Relaxed structures from a DFT study of Ge on Si's site at the C core of the basal 30° Shockley partial in SiC (P63mc)

They can include metastable forms and reference structures, such as a clean host or a free molecule. Learned potentials proposed many of the starting structures, and made any amorphous part.

The defect in the dipole's cell (C448GeSi447, charge +2), relaxed in r2SCAN:
896
Lattice="19.1785 -20.1684 -0.681 18.2296 20.1684 0.7312 0 0 12.3107" pbc="T T T"
C 20.725 -0.311 0.031
Si 17.147 0.311 0.042
Si 20.822 -2.201 0.146
C 15.397 -0.33 0.097
Ge 11.88 0.272 0.083
C 17.269 -17.958 0.182
Si 20.836 -17.333 0.188
C 20.886 -15.443 0.244
C 20.9 -5.352 0.249
Si 19.106 -4.73 0.235
C 19.06 -2.833 0.167
C 24.452 -2.792 0.201
Si 15.492 -2.219 0.2
Si 26.235 -2.17 0.235
C 15.553 -15.435 0.278
Si 19.116 -14.808 0.254
C 19.141 -12.914 0.287
C 24.501 -12.927 0.312
Si 15.588 -12.285 0.322
Si 20.927 -12.291 0.289
C 15.593 -10.404 0.324
C 20.932 -10.398 0.302
Si 17.37 -9.772 0.302
Si 22.714 -9.766 0.324
C 17.363 -7.88 0.287
C 22.707 -7.862 0.32
Si 15.583 -7.261 0.301
Si 20.919 -7.246 0.287
C 15.564 -5.376 0.275
Si 13.782 -4.757 0.314
Si 24.477 -4.703 0.285
C 13.743 -2.863 0.28
Si 10.243 -2.327 0.334
C 13.806 -12.904 0.362
C 10.256 -10.393 0.428
C 26.288 -10.404 0.384
Si 12.037 -9.773 0.376
Si 28.071 -9.774 0.449
C 12.033 -7.894 0.358
Si 10.253 -7.285 0.418
Si 26.284 -7.224 0.392
C 10.249 -5.415 0.422
C 26.282 -5.305 0.361
C 28.067 -7.857 0.473
Si 8.476 -4.787 0.495
Si 29.892 -4.71 0.532
C 8.481 -2.913 0.534
C 31.668 -5.348 0.587
C 29.926 -2.796 0.584
Si 4.997 -2.222 0.646
Si 8.652 0.248 0.582
C 3.217 -2.845 0.66
Si 31.747 -2.199 0.672
C 5.069 -0.328 0.744
C 31.844 -0.298 0.812
Si 3.323 0.312 0.771
Si 35.421 0.321 0.825
Si 30.129 0.376 0.866
C 3.423 2.202 0.868
Si 7.048 2.787 0.934
Si 33.748 2.85 0.949
C 8.845 2.114 0.985
C 30.209 2.246 1.011
C 7.089 4.685 0.993
Si 5.303 5.337 0.961
Si 7.111 7.858 1.039
Si 28.5 2.946 1.146
Si 10.698 5.3 1.122
Si 32.025 5.38 1.063
C 10.69 7.215 1.123
C 28.478 4.794 1.166
Si 26.705 5.423 1.25
C 26.709 7.292 1.237
Si 12.473 7.853 1.206
Si 28.486 7.908 1.174
C 12.465 9.755 1.214
Si 24.925 10.402 1.23
C 24.928 12.28 1.224
Si 12.472 12.919 1.242
C 24.999 2.267 1.336
C 12.502 4.697 1.265
C 23.183 4.756 1.332
Si 16.076 5.35 1.331
C 16.053 7.247 1.285
C 21.384 7.266 1.314
Si 17.827 7.877 1.307
Si 23.151 7.901 1.289
C 17.818 9.766 1.293
C 23.149 9.776 1.268
Si 14.249 10.389 1.26
Si 19.595 10.401 1.293
C 14.252 12.292 1.278
C 19.602 12.293 1.298
Si 17.827 12.915 1.305
Si 23.157 12.91 1.27
C 17.85 14.805 1.334
C 23.172 14.791 1.299
Si 16.081 15.436 1.33
Si 21.409 15.431 1.333
C 14.341 2.189 1.429
C 19.71 2.216 1.44
Si 12.525 2.805 1.361
Si 17.916 2.838 1.436
Si 23.21 2.877 1.388
C 17.867 4.726 1.364
Si 21.399 5.378 1.351
C 16.128 17.333 1.388
Si 17.922 17.963 1.408
Si 19.81 0.321 1.55
Si 25.093 0.394 1.489
C 17.997 19.858 1.486
C 18.067 -0.322 1.586
C 23.382 -0.295 1.558
Si 14.468 0.297 1.623
C 19.929 -17.96 1.712
Si 18.17 -17.327 1.729
C 16.398 -2.847 1.738
C 21.741 -2.82 1.706
Si 18.152 -2.211 1.694
Si 23.509 -2.189 1.707
C 18.215 -15.44 1.787
Si 16.451 -14.802 1.817
Si 21.793 -14.816 1.793
C 21.818 -12.917 1.826
Si 18.254 -12.289 1.831
Si 23.607 -12.297 1.849
C 18.26 -10.402 1.839
Si 20.04 -9.769 1.838
C 14.695 -7.882 1.849
C 20.032 -7.872 1.827
Si 18.248 -7.254 1.819
C 18.228 -5.365 1.785
C 23.584 -5.335 1.824
Si 16.442 -4.741 1.797
Si 21.783 -4.721 1.782
C 27.192 -2.742 1.838
Si 12.837 -2.249 1.824
C 12.707 -0.375 1.771
C 16.471 -12.913 1.851
Si 12.925 -12.273 1.911
C 12.926 -10.4 1.906
C 23.61 -10.398 1.869
Si 14.703 -9.771 1.867
Si 25.393 -9.766 1.913
C 25.388 -7.851 1.921
Si 12.914 -7.266 1.885
Si 23.597 -7.237 1.863
C 12.895 -5.38 1.87
Si 11.113 -4.758 1.944
Si 27.185 -4.682 1.91
Si 9.363 -9.772 1.976
C 9.362 -7.9 1.963
Si 7.588 -7.275 2.023
Si 28.966 -7.234 2.029
C 7.597 -5.402 2.046
C 28.973 -5.319 2.043
C 11.068 -2.832 1.95
Si 5.837 -4.75 2.103
Si 32.58 -4.726 2.149
Si 7.664 -2.26 2.115
Si 29.017 -2.188 2.115
C 5.874 -2.857 2.16
C 32.623 -2.823 2.209
Si 2.347 -2.209 2.21
C 7.825 -0.368 2.192
Si 34.43 -2.204 2.252
C 2.415 -0.314 2.287
C 29.15 -0.273 2.347
C 34.506 -0.306 2.347
Si 0.666 0.319 2.307
Si 6.024 0.286 2.273
Si 32.757 0.335 2.375
C 6.124 2.174 2.441
Si 4.344 2.819 2.425
C 32.843 2.22 2.482
C 4.394 4.712 2.483
Si 9.781 2.724 2.617
Si 31.106 2.875 2.555
C 9.792 4.645 2.623
C 31.124 4.752 2.607
Si 8.001 5.307 2.556
C 8.008 7.221 2.583
C 27.593 2.336 2.71
Si 29.371 5.418 2.691
C 29.374 7.288 2.701
Si 9.793 7.847 2.651
C 9.787 9.755 2.678
Si 11.57 10.389 2.743
Si 27.603 0.541 2.755
C 25.825 4.792 2.811
Si 13.397 5.335 2.804
C 13.377 7.235 2.762
C 24.043 7.283 2.827
Si 15.155 7.868 2.812
Si 25.815 7.908 2.782
C 15.144 9.761 2.806
C 20.485 9.771 2.831
C 25.815 9.777 2.76
Si 16.925 10.395 2.828
Si 22.26 10.405 2.811
C 11.569 12.301 2.767
C 16.93 12.293 2.84
C 22.267 12.291 2.811
Si 15.152 12.914 2.826
Si 20.494 12.916 2.838
C 11.609 2.133 2.897
C 22.358 2.231 2.946
Si 25.82 2.936 2.854
C 15.193 4.715 2.872
C 20.528 4.737 2.902
Si 18.743 5.363 2.896
Si 24.045 5.405 2.856
C 18.721 7.256 2.853
Si 20.491 7.888 2.85
C 15.174 14.809 2.854
C 20.515 14.802 2.867
Si 18.748 15.435 2.882
C 18.791 17.33 2.937
C 17.042 2.205 2.984
Si 15.239 2.825 2.956
Si 20.571 2.851 2.965
C 15.42 -0.336 3.148
C 20.71 -0.313 3.106
C 26.039 -0.268 3.085
Si 17.159 0.31 3.103
Si 22.447 0.339 3.071
C 19.056 -2.835 3.247
Si 20.816 -2.202 3.224
C 17.267 -17.957 3.257
Si 20.837 -17.333 3.264
C 20.887 -15.443 3.321
Si 19.116 -14.808 3.331
C 20.898 -5.354 3.326
Si 19.105 -4.731 3.314
C 13.751 -2.877 3.345
C 24.445 -2.795 3.281
Si 15.497 -2.225 3.267
Si 26.226 -2.167 3.32
Si 11.802 0.254 3.322
C 15.552 -15.434 3.354
C 13.806 -12.903 3.438
C 19.141 -12.914 3.365
C 24.499 -12.925 3.389
Si 15.588 -12.285 3.398
Si 20.927 -12.291 3.366
C 15.593 -10.404 3.399
C 20.932 -10.399 3.38
Si 17.371 -9.772 3.379
Si 22.714 -9.767 3.401
C 12.033 -7.894 3.435
C 17.364 -7.881 3.363
C 22.706 -7.863 3.397
Si 15.584 -7.263 3.378
Si 20.918 -7.248 3.365
C 15.567 -5.379 3.35
C 26.28 -5.307 3.441
Si 13.786 -4.763 3.39
Si 24.474 -4.704 3.365
C 10.257 -10.391 3.505
C 26.288 -10.405 3.461
Si 12.037 -9.772 3.452
Si 28.071 -9.774 3.527
Si 10.253 -7.285 3.486
Si 26.284 -7.224 3.471
C 10.248 -5.417 3.493
C 28.067 -7.857 3.551
Si 8.476 -4.79 3.584
Si 29.89 -4.704 3.613
C 8.475 -2.917 3.645
Si 10.231 -2.316 3.599
C 31.667 -5.345 3.665
C 3.218 -2.844 3.732
C 29.919 -2.787 3.666
Si 4.999 -2.222 3.716
Si 31.74 -2.194 3.751
C 5.08 -0.327 3.788
Si 3.328 0.311 3.828
Si 8.596 0.261 3.838
C 31.828 -0.292 3.892
Si 35.419 0.323 3.899
C 3.426 2.201 3.942
Si 30.101 0.38 3.987
Si 7.036 2.801 4.019
Si 33.745 2.851 4.026
Si 5.3 5.341 4.039
C 8.812 2.137 4.083
C 30.197 2.253 4.092
C 7.082 4.694 4.072
Si 32.023 5.381 4.141
Si 7.112 7.856 4.117
C 10.222 -0.506 4.166
Si 28.479 2.951 4.248
C 28.479 4.804 4.242
Si 10.7 5.295 4.195
C 10.691 7.211 4.199
C 12.505 4.688 4.331
Si 26.705 5.427 4.33
C 26.708 7.296 4.314
Si 12.473 7.852 4.283
Si 28.486 7.911 4.251
C 12.464 9.755 4.292
C 23.149 9.777 4.345
Si 14.248 10.389 4.338
Si 24.925 10.403 4.307
C 24.928 12.281 4.3
Si 12.471 12.92 4.32
Si 23.158 12.911 4.345
C 24.988 2.26 4.414
Si 12.539 2.795 4.428
C 17.866 4.725 4.443
C 23.18 4.756 4.411
Si 16.076 5.349 4.41
Si 21.398 5.378 4.429
C 16.053 7.246 4.363
C 21.384 7.266 4.392
Si 17.827 7.877 4.385
Si 23.15 7.902 4.367
C 17.818 9.766 4.37
Si 19.595 10.4 4.371
C 14.251 12.293 4.355
C 19.602 12.293 4.376
Si 17.827 12.915 4.383
C 17.85 14.805 4.411
C 23.173 14.792 4.372
Si 16.081 15.437 4.408
Si 21.409 15.432 4.408
C 14.361 2.19 4.5
C 19.708 2.215 4.52
Si 17.914 2.836 4.515
Si 23.209 2.874 4.467
C 16.127 17.334 4.464
Si 17.921 17.963 4.485
C 23.35 -0.295 4.619
Si 19.802 0.32 4.63
Si 25.069 0.373 4.569
C 17.995 19.859 4.563
C 18.053 -0.322 4.668
Si 14.544 0.296 4.674
C 19.932 -17.961 4.789
Si 18.171 -17.328 4.806
C 16.39 -2.845 4.818
C 21.734 -2.824 4.782
Si 18.147 -2.211 4.773
Si 23.497 -2.185 4.782
C 12.856 -0.369 4.77
C 18.215 -15.44 4.864
Si 16.45 -14.802 4.894
Si 21.79 -14.812 4.871
C 16.47 -12.912 4.929
C 21.817 -12.915 4.904
Si 18.254 -12.289 4.909
Si 23.606 -12.297 4.927
C 18.26 -10.402 4.917
C 23.609 -10.398 4.947
Si 14.709 -9.776 4.944
Si 20.039 -9.77 4.916
C 14.706 -7.895 4.926
C 20.031 -7.873 4.905
Si 18.247 -7.254 4.897
Si 23.597 -7.238 4.941
C 12.929 -5.422 4.948
C 18.225 -5.365 4.863
C 23.582 -5.338 4.901
Si 16.438 -4.74 4.876
Si 21.781 -4.723 4.86
C 27.192 -2.739 4.914
Si 12.878 -2.264 4.889
Si 12.926 -12.27 4.988
C 12.928 -10.397 4.983
Si 25.393 -9.766 4.991
C 9.365 -7.892 5.041
C 25.388 -7.851 4.999
Si 12.931 -7.287 4.963
Si 11.155 -4.838 5.019
Si 27.186 -4.675 4.989
C 11.17 -3.009 5.022
Si 9.365 -9.768 5.054
Si 7.588 -7.276 5.102
Si 28.966 -7.232 5.107
C 7.589 -5.406 5.125
C 28.973 -5.319 5.121
Si 5.828 -4.755 5.181
Si 32.582 -4.725 5.225
C 5.842 -2.87 5.239
Si 7.602 -2.251 5.197
Si 29.015 -2.16 5.207
C 32.627 -2.824 5.282
Si 2.354 -2.209 5.286
Si 34.431 -2.203 5.326
C 7.614 -0.358 5.292
C 2.433 -0.314 5.362
C 34.513 -0.306 5.418
Si 0.673 0.318 5.382
Si 5.928 0.302 5.364
Si 32.767 0.336 5.448
C 29.141 -0.257 5.473
C 6.1 2.188 5.521
Si 4.333 2.83 5.505
C 32.844 2.222 5.556
Si 31.104 2.876 5.632
C 4.388 4.72 5.562
Si 8.003 5.308 5.634
Si 9.8 2.738 5.686
C 9.798 4.652 5.701
C 31.125 4.755 5.683
C 8.008 7.221 5.661
Si 9.794 7.845 5.729
C 27.585 2.375 5.782
Si 29.375 5.429 5.764
C 13.375 7.229 5.839
C 29.376 7.297 5.777
C 9.787 9.754 5.755
C 25.816 9.78 5.838
Si 11.569 10.39 5.821
C 11.569 12.301 5.845
C 10.245 -0.516 5.903
Si 25.829 2.94 5.918
C 25.82 4.8 5.887
Si 13.394 5.325 5.882
Si 24.045 5.408 5.933
C 18.722 7.256 5.931
C 24.041 7.286 5.904
Si 15.154 7.865 5.889
Si 20.492 7.888 5.928
Si 25.815 7.911 5.859
C 15.143 9.76 5.883
C 20.486 9.772 5.909
Si 16.925 10.394 5.906
Si 22.261 10.406 5.889
C 16.93 12.292 5.917
C 22.268 12.292 5.889
Si 15.152 12.914 5.903
Si 20.495 12.916 5.915
C 15.175 14.809 5.931
C 20.516 14.803 5.944
C 11.639 2.153 5.958
C 22.36 2.229 6.027
Si 15.237 2.822 6.037
Si 20.574 2.85 6.044
C 15.192 4.712 5.952
C 20.529 4.736 5.98
Si 18.744 5.363 5.974
Si 18.749 15.436 5.959
C 18.794 17.331 6.014
C 25.947 -0.286 6.091
Si 22.449 0.337 6.144
Si 27.581 0.558 6.138
C 17.04 2.205 6.067
C 20.712 -0.314 6.186
Si 11.871 0.262 6.211
Si 17.152 0.311 6.199
C 17.268 -17.957 6.333
Si 20.835 -17.333 6.343
C 19.056 -2.836 6.323
Si 20.816 -2.204 6.302
C 15.405 -0.332 6.253
C 15.551 -15.434 6.432
C 20.886 -15.443 6.399
Si 19.115 -14.809 6.409
C 19.14 -12.914 6.443
Si 20.926 -12.291 6.444
C 17.363 -7.88 6.442
Si 20.918 -7.248 6.443
C 15.565 -5.378 6.431
C 20.898 -5.355 6.405
Si 19.105 -4.732 6.391
Si 24.47 -4.705 6.441
C 13.747 -2.866 6.437
C 24.432 -2.803 6.355
Si 15.496 -2.221 6.356
Si 26.203 -2.151 6.374
C 13.805 -12.902 6.517
C 24.501 -12.928 6.467
Si 15.588 -12.285 6.477
C 15.593 -10.404 6.48
C 20.932 -10.399 6.458
C 26.288 -10.405 6.539
Si 12.037 -9.773 6.531
Si 17.371 -9.772 6.457
Si 22.714 -9.767 6.479
C 12.033 -7.894 6.513
C 22.706 -7.863 6.476
Si 15.584 -7.262 6.456
Si 26.284 -7.221 6.548
C 26.279 -5.303 6.519
Si 13.784 -4.758 6.471
Si 10.25 -2.319 6.494
C 10.257 -10.391 6.583
Si 28.071 -9.773 6.603
C 28.067 -7.856 6.628
Si 10.253 -7.285 6.574
C 10.249 -5.415 6.578
C 31.671 -5.348 6.742
Si 8.479 -4.785 6.651
Si 29.895 -4.705 6.688
C 8.486 -2.907 6.69
C 29.935 -2.798 6.738
Si 8.665 0.247 6.745
C 3.216 -2.845 6.815
Si 4.997 -2.222 6.801
Si 31.754 -2.195 6.826
C 5.07 -0.328 6.898
Si 3.322 0.312 6.925
C 31.874 -0.296 6.966
Si 35.42 0.322 6.975
Si 30.15 0.355 7.036
C 3.423 2.202 7.023
C 8.847 2.114 7.143
Si 7.05 2.786 7.09
Si 33.746 2.85 7.102
C 7.09 4.684 7.149
Si 5.303 5.336 7.116
C 30.202 2.247 7.166
Si 32.023 5.382 7.218
Si 7.112 7.857 7.194
Si 28.487 2.984 7.296
C 28.49 4.83 7.319
Si 10.698 5.295 7.276
C 10.691 7.212 7.278
Si 28.487 7.91 7.329
C 12.499 4.684 7.415
Si 26.709 5.43 7.402
C 16.054 7.246 7.44
C 26.708 7.3 7.391
Si 12.473 7.852 7.36
Si 23.151 7.902 7.445
C 12.464 9.755 7.369
C 17.818 9.766 7.448
C 23.149 9.777 7.424
Si 14.249 10.389 7.415
Si 19.595 10.401 7.449
Si 24.925 10.402 7.385
C 14.252 12.292 7.433
C 24.928 12.28 7.379
Si 12.473 12.92 7.397
Si 23.157 12.91 7.425
C 25.001 2.254 7.49
Si 12.525 2.785 7.511
Si 23.219 2.871 7.544
C 17.868 4.726 7.52
C 23.183 4.754 7.488
Si 16.077 5.35 7.487
Si 21.4 5.377 7.507
C 21.384 7.265 7.47
Si 17.827 7.877 7.462
C 19.602 12.293 7.454
Si 17.827 12.915 7.46
C 17.85 14.805 7.488
C 23.172 14.792 7.454
Si 16.081 15.437 7.485
Si 21.409 15.431 7.488
C 16.127 17.335 7.54
Si 25.07 0.361 7.629
C 14.344 2.188 7.583
C 19.711 2.215 7.598
Si 17.917 2.838 7.592
Si 17.921 17.963 7.561
C 17.996 19.859 7.637
C 18.071 -0.323 7.744
C 23.352 -0.299 7.713
Si 19.812 0.321 7.709
Si 14.456 0.296 7.762
C 19.928 -17.96 7.867
Si 18.169 -17.328 7.884
C 18.214 -15.44 7.942
Si 21.793 -14.816 7.948
C 18.228 -5.366 7.942
Si 21.781 -4.723 7.938
C 16.4 -2.848 7.894
C 21.734 -2.824 7.862
Si 18.154 -2.212 7.851
Si 23.499 -2.189 7.86
C 12.666 -0.355 7.851
Si 16.45 -14.803 7.972
C 16.47 -12.913 8.006
C 21.818 -12.917 7.981
Si 18.254 -12.289 7.987
Si 23.606 -12.296 8.004
C 18.26 -10.402 7.995
C 23.61 -10.397 8.024
Si 14.704 -9.77 8.022
Si 20.039 -9.769 7.994
C 14.695 -7.882 8.004
C 20.032 -7.873 7.983
Si 12.914 -7.267 8.04
Si 18.248 -7.254 7.975
Si 23.597 -7.237 8.019
C 12.895 -5.383 8.024
C 23.583 -5.337 7.981
Si 16.443 -4.741 7.953
C 27.206 -2.721 7.981
Si 12.831 -2.237 7.966
Si 12.926 -12.27 8.068
C 12.928 -10.398 8.062
Si 9.364 -9.773 8.132
Si 25.393 -9.765 8.068
C 9.362 -7.9 8.118
C 25.388 -7.85 8.076
Si 11.114 -4.76 8.1
Si 27.191 -4.666 8.061
C 11.069 -2.835 8.107
Si 7.588 -7.275 8.178
Si 28.966 -7.232 8.183
C 7.597 -5.402 8.2
C 28.975 -5.319 8.197
Si 5.837 -4.75 8.258
Si 32.583 -4.727 8.303
C 5.873 -2.857 8.315
Si 7.663 -2.26 8.27
Si 29.052 -2.169 8.279
C 7.821 -0.368 8.346
C 32.63 -2.825 8.363
Si 2.346 -2.209 8.364
Si 34.434 -2.203 8.407
C 2.413 -0.314 8.441
Si 6.021 0.286 8.427
C 34.522 -0.307 8.502
Si 0.664 0.318 8.461
Si 32.776 0.332 8.53
Si 27.646 0.554 8.517
C 29.28 -0.293 8.573
C 6.123 2.174 8.596
C 32.849 2.22 8.635
Si 4.343 2.819 8.58
C 4.393 4.712 8.639
Si 31.108 2.873 8.702
Si 8.001 5.308 8.712
C 8.008 7.221 8.738
Si 9.78 2.726 8.774
C 9.792 4.646 8.779
C 31.127 4.753 8.762
Si 29.376 5.428 8.845
Si 9.793 7.847 8.806
C 9.787 9.755 8.832
C 27.625 2.372 8.862
C 13.377 7.234 8.914
C 29.376 7.296 8.86
Si 25.816 7.909 8.937
C 25.815 9.777 8.917
Si 11.57 10.389 8.898
C 11.569 12.301 8.922
Si 25.854 2.932 8.988
C 15.193 4.713 9.026
C 25.829 4.794 8.961
Si 13.396 5.333 8.954
Si 24.051 5.404 9.008
C 18.722 7.255 9.009
C 24.044 7.283 8.982
Si 15.155 7.866 8.966
Si 20.492 7.887 9.006
C 15.144 9.76 8.961
C 20.486 9.771 8.987
Si 16.925 10.394 8.984
Si 22.261 10.405 8.967
C 16.931 12.292 8.995
C 22.267 12.291 8.966
Si 15.153 12.913 8.981
Si 20.494 12.916 8.993
C 15.177 14.808 9.009
C 20.514 14.802 9.022
Si 18.748 15.435 9.037
C 11.608 2.134 9.053
C 17.041 2.205 9.14
C 22.364 2.23 9.104
Si 15.239 2.823 9.111
Si 20.575 2.85 9.122
C 20.53 4.736 9.058
Si 18.744 5.362 9.052
C 18.79 17.33 9.092
C 26.078 -0.245 9.199
Si 22.457 0.339 9.229
C 15.417 -0.336 9.291
C 20.717 -0.312 9.273
Si 17.157 0.31 9.254
C 17.269 -17.958 9.414
Si 20.836 -17.333 9.419
C 19.057 -2.834 9.405
C 24.454 -2.789 9.429
Si 15.496 -2.225 9.419
Si 20.819 -2.202 9.382
Si 11.792 0.249 9.446
C 15.552 -15.435 9.511
C 20.886 -15.443 9.476
Si 19.115 -14.809 9.486
C 19.14 -12.914 9.52
C 24.499 -12.924 9.545
Si 20.927 -12.291 9.522
C 20.932 -10.399 9.535
Si 17.371 -9.772 9.535
C 17.364 -7.88 9.519
Si 15.584 -7.262 9.534
Si 20.918 -7.247 9.521
C 15.566 -5.379 9.505
C 20.899 -5.354 9.484
Si 13.786 -4.763 9.54
Si 19.105 -4.731 9.47
Si 24.479 -4.698 9.516
C 13.75 -2.876 9.487
Si 26.237 -2.136 9.451
C 13.806 -12.904 9.595
Si 15.588 -12.286 9.554
C 15.593 -10.404 9.555
C 26.288 -10.404 9.616
Si 12.037 -9.773 9.608
Si 22.714 -9.767 9.557
C 12.033 -7.894 9.59
C 22.706 -7.863 9.554
Si 10.253 -7.286 9.642
Si 26.285 -7.221 9.624
C 10.247 -5.418 9.648
C 26.283 -5.302 9.592
C 10.257 -10.392 9.663
Si 28.071 -9.773 9.681
C 28.067 -7.856 9.705
Si 8.475 -4.792 9.739
C 31.672 -5.351 9.82
Si 29.897 -4.713 9.767
C 8.472 -2.92 9.8
C 29.938 -2.81 9.823
Si 10.227 -2.319 9.751
C 3.216 -2.845 9.886
Si 4.997 -2.222 9.87
Si 31.756 -2.196 9.909
C 5.075 -0.327 9.94
Si 3.324 0.312 9.982
Si 8.588 0.262 9.991
C 31.877 -0.298 10.059
Si 35.423 0.321 10.058
Si 30.153 0.36 10.094
C 3.424 2.201 10.097
C 8.81 2.14 10.238
C 30.22 2.241 10.248
Si 7.034 2.802 10.174
Si 33.747 2.849 10.18
C 7.08 4.696 10.228
Si 5.299 5.342 10.194
C 10.209 -0.513 10.314
Si 10.699 5.3 10.35
Si 32.024 5.381 10.295
Si 7.111 7.858 10.271
Si 28.508 2.95 10.361
C 28.488 4.804 10.402
C 10.691 7.214 10.353
Si 12.473 7.852 10.437
Si 28.487 7.909 10.409
C 12.465 9.755 10.446
C 12.505 4.697 10.482
Si 26.712 5.422 10.478
C 16.052 7.246 10.518
C 21.385 7.266 10.547
C 26.71 7.293 10.47
Si 17.827 7.877 10.54
Si 23.152 7.9 10.522
C 17.818 9.766 10.526
C 23.15 9.776 10.501
Si 14.249 10.388 10.493
Si 19.595 10.4 10.526
Si 24.925 10.402 10.462
C 14.253 12.291 10.51
C 19.602 12.293 10.532
C 24.928 12.281 10.456
Si 12.474 12.917 10.475
Si 17.827 12.915 10.538
Si 23.157 12.91 10.5
C 23.172 14.792 10.527
C 25.006 2.269 10.563
Si 12.538 2.808 10.576
Si 23.218 2.876 10.618
C 17.866 4.725 10.598
C 23.185 4.755 10.565
Si 16.075 5.348 10.565
Si 21.401 5.378 10.583
C 17.851 14.805 10.567
Si 16.081 15.436 10.563
Si 21.409 15.431 10.563
C 16.128 17.334 10.621
Si 17.922 17.963 10.641
Si 25.117 0.396 10.681
C 14.357 2.19 10.656
C 19.708 2.215 10.675
Si 17.914 2.836 10.67
C 17.998 19.858 10.72
C 18.051 -0.32 10.824
C 23.398 -0.292 10.79
Si 14.545 0.295 10.817
Si 19.803 0.321 10.789
C 19.932 -17.961 10.945
C 21.746 -2.819 10.939
Si 18.146 -2.21 10.929
Si 23.515 -2.186 10.935
C 12.869 -0.389 10.863
Si 18.171 -17.329 10.962
C 18.215 -15.44 11.02
Si 21.79 -14.812 11.026
C 18.225 -5.364 11.019
Si 16.437 -4.739 11.031
Si 21.785 -4.72 11.015
C 16.388 -2.843 10.973
Si 12.878 -2.27 11.032
Si 16.451 -14.803 11.05
C 16.47 -12.912 11.084
C 21.817 -12.914 11.059
Si 12.926 -12.273 11.146
Si 18.254 -12.289 11.065
Si 23.606 -12.296 11.082
C 12.928 -10.399 11.139
C 18.26 -10.402 11.072
C 23.61 -10.397 11.102
Si 14.708 -9.777 11.1
Si 20.039 -9.769 11.072
Si 25.394 -9.765 11.146
C 14.706 -7.895 11.082
C 20.031 -7.872 11.061
Si 12.931 -7.286 11.118
Si 18.246 -7.253 11.053
Si 23.598 -7.235 11.095
C 12.929 -5.421 11.102
C 23.587 -5.333 11.056
Si 27.188 -4.676 11.139
C 27.199 -2.734 11.064
Si 9.365 -9.769 11.21
C 9.364 -7.892 11.197
C 25.389 -7.85 11.153
Si 11.154 -4.839 11.173
C 11.169 -3.011 11.173
Si 7.587 -7.277 11.257
Si 28.966 -7.235 11.262
C 7.588 -5.407 11.28
C 28.973 -5.323 11.275
Si 5.827 -4.756 11.337
Si 29.028 -2.187 11.342
Si 32.583 -4.729 11.381
C 5.839 -2.871 11.394
C 32.63 -2.828 11.444
Si 7.598 -2.253 11.351
Si 2.353 -2.209 11.442
C 7.602 -0.359 11.442
Si 34.434 -2.204 11.486
C 2.433 -0.314 11.519
Si 0.674 0.317 11.54
Si 5.92 0.303 11.517
C 29.181 -0.278 11.582
C 34.52 -0.308 11.585
Si 32.777 0.332 11.606
C 6.097 2.188 11.676
C 32.851 2.219 11.716
Si 4.332 2.831 11.66
C 4.387 4.721 11.717
Si 9.79 2.755 11.84
Si 31.115 2.874 11.778
C 31.128 4.752 11.841
Si 8 5.313 11.789
C 8.007 7.225 11.816
Si 27.622 0.54 11.902
C 27.603 2.335 11.931
C 9.792 4.663 11.856
Si 29.375 5.419 11.922
C 29.375 7.289 11.938
Si 9.793 7.847 11.884
C 9.787 9.755 11.91
C 10.201 -0.536 12.034
C 25.828 4.792 12.041
Si 13.394 5.33 12.037
C 13.375 7.232 11.994
Si 15.154 7.866 12.045
Si 25.817 7.908 12.014
C 15.144 9.76 12.039
C 25.816 9.778 11.994
Si 11.57 10.389 11.976
Si 22.261 10.405 12.044
C 11.569 12.3 12
C 22.268 12.292 12.044
C 11.63 2.225 12.112
Si 25.829 2.937 12.074
C 15.19 4.713 12.107
C 20.531 4.736 12.134
Si 18.744 5.363 12.128
Si 24.048 5.405 12.087
C 18.722 7.256 12.086
C 24.044 7.283 12.059
Si 20.492 7.888 12.083
C 20.486 9.771 12.064
Si 16.925 10.394 12.061
C 16.931 12.291 12.073
Si 15.153 12.913 12.059
Si 20.495 12.916 12.071
C 15.176 14.807 12.087
C 20.516 14.803 12.099
Si 18.75 15.436 12.115
C 17.038 2.206 12.221
C 22.366 2.231 12.179
Si 15.234 2.822 12.192
Si 20.575 2.85 12.197
C 18.794 17.331 12.17
C 26.069 -0.263 12.324
Si 22.468 0.341 12.301
